We ran ωB97M-V//ωB97X-D3(BJ) on the reactant complex (RC) of the protolysis MoI$_4$(g) + H$_2$O$_2$(g) → Mo(OOH)I$_3$(g) + HI(g) (triplet) (remark: not checked against measurements) and found that its 298 K enthalpy referenced to the isolated reactants is -49.6 kJ mol⁻¹.
We ran optB86b-vdW on r2SCAN geometries on Ir$_{\mathrm{Hf}}$ in hafnium mononitride (space group Fm$\bar{3}$m, no. 225) (remark: not checked against measurements) and found that its solution energy of Ir relative to bulk Ir and bulk Hf is 5.12 eV.